First-principles data

With PBEsol, we obtain for neutral N at an interstitial site in Hf4O (R-3, no. 148) (30-atom supercell) a calculated gap between the highest occupied and lowest unoccupied levels of 0.000 eV.